Computed values

Calculations on conduction electrons in CsH2PO4 (P21) with r2SCAN+SOC yield a highest power factor over relaxation time (300 K) of 2.9 ×10¹⁰ W/(m K² s), a highest power factor over relaxation time (600 K) of 8.0 ×10¹⁰ W/(m K² s) and a highest power factor over relaxation time (900 K) of 14 ×10¹⁰ W/(m K² s). Calculations on conduction electrons in Cu3Y3Sb4 (I-43d) with r2SCAN+SOC (remark: The undoped crystal's own electrons and holes change the coefficient by 10 μV/K or more up to 10¹⁹ per cm³ at 600 K and up to 10¹⁹ at 900 K, and the second set's often at heavier doping and lower temperature too. Those values hang on the gap, and on giving electrons and holes the same relaxation time. r2SCAN usually makes a gap too narrow. HSE06 gives these bands a gap of 0.51 eV) yield a highest power factor over relaxation time (with a coefficient of at least 100 microvolt per K, 600 K) of 10 ×10¹⁰ W/(m K² s) and a highest power factor over relaxation time (with a coefficient of at least 100 microvolt per K, 900 K) of 19 ×10¹⁰ W/(m K² s). With r2SCAN+SOC, we obtain for conduction electrons in Ti3La4O12 (R-3) a highest power factor over relaxation time (300 K) of 32 ×10¹⁰ W/(m K² s), a highest power factor over relaxation time (600 K) of 41 ×10¹⁰ W/(m K² s) and a highest power factor over relaxation time (900 K) of 41 ×10¹⁰ W/(m K² s). With r2SCAN+SOC, we obtain for hole carriers in PbK4F6 (R-3c) (remark: The holes are so heavy that they may hop rather than move in bands, which the calculation assumes) a highest power factor over relaxation time (300 K) of 8.7 ×10¹⁰ W/(m K² s), a highest power factor over relaxation time (600 K) of 9.1 ×10¹⁰ W/(m K² s) and a highest power factor over relaxation time (900 K) of 7.7 ×10¹⁰ W/(m K² s). Calculations on holes in Cs4Sb2O5 (Cm) with HSE06+SOC yield a highest power factor over relaxation time (300 K) of 8.5 ×10¹⁰ W/(m K² s), a highest power factor over relaxation time (600 K) of 10 ×10¹⁰ W/(m K² s) and a highest power factor over relaxation time (900 K) of 9.1 ×10¹⁰ W/(m K² s). Calculations on conduction electrons in BaSi6ON8 (Imm2) with r2SCAN+SOC yield a highest power factor over relaxation time (300 K) of 19 ×10¹⁰ W/(m K² s), a highest power factor over relaxation time (600 K) of 39 ×10¹⁰ W/(m K² s) and a highest power factor over relaxation time (900 K) of 48 ×10¹⁰ W/(m K² s). Calculations on hole carriers in Mg7SiN6 (Ibam) with r2SCAN+SOC yield a highest power factor over relaxation time (with a coefficient of at least 100 microvolt per K, 300 K) of 4.7 ×10¹⁰ W/(m K² s). With HSE06+SOC, we obtain for hole carriers in spinel In2ZnO4 a highest power factor over relaxation time (300 K) of 39 ×10¹⁰ W/(m K² s), a highest power factor over relaxation time (600 K) of 46 ×10¹⁰ W/(m K² s) and a highest power factor over relaxation time (900 K) of 50 ×10¹⁰ W/(m K² s). With r2SCAN+SOC, we obtain for electrons in BeCdSi2P4 (I-4) a highest power factor over relaxation time (300 K) of 11 ×10¹⁰ W/(m K² s), a highest power factor over relaxation time (600 K) of 35 ×10¹⁰ W/(m K² s) and a highest power factor over relaxation time (900 K) of 67 ×10¹⁰ W/(m K² s). Calculations on conduction electrons in AgC2O2 (P21/c) with r2SCAN+SOC yield a highest power factor over relaxation time (300 K) of 3.2 ×10¹⁰ W/(m K² s), a highest power factor over relaxation time (600 K) of 9.2 ×10¹⁰ W/(m K² s) and a highest power factor over relaxation time (900 K) of 16 ×10¹⁰ W/(m K² s). With r2SCAN+SOC, we obtain for electrons in La3BO3N2 (Pnma) a highest power factor over relaxation time (300 K) of 3.5 ×10¹⁰ W/(m K² s), a highest power factor over relaxation time (600 K) of 10 ×10¹⁰ W/(m K² s) and a highest power factor over relaxation time (900 K) of 16 ×10¹⁰ W/(m K² s). Calculations on conduction electrons in AlYGeO5 (Pbam) with r2SCAN+SOC yield a highest power factor over relaxation time (300 K) of 2.8 ×10¹⁰ W/(m K² s), a highest power factor over relaxation time (600 K) of 7.5 ×10¹⁰ W/(m K² s) and a highest power factor over relaxation time (900 K) of 13 ×10¹⁰ W/(m K² s).